Calculations on ScGaAl2N4 [P3m1] (-1.5% biaxial strain in the (0001) plane) with GW (G0W0@PBE) yield a calculated band gap of 4.28 eV.